{"compound": "titanium diboride", "space_group": "P6/mmm", "system": "slip along [0001] on the (11-20) plane, between atomic planes 1.51 Å apart", "method": "RPBE on r2SCAN geometries", "remark": "not checked against measurements", "unstable stacking energy, atoms relaxed laterally as well as along the fault normal [mJ/m²]": 4221}
{"compound": "cobalt disilicide", "space_group": "Fm-3m", "system": "Fe incorporated on the Co sublattice (Fe_Co)", "method": "r²SCAN", "Ω_rel (supercell size: 192 sites) [Å3]": 0.7, "separation between the defect atom and its nearest Si neighbour [Å]": 2.30, "Bader charge of the Fe defect atom [e]": -0.93}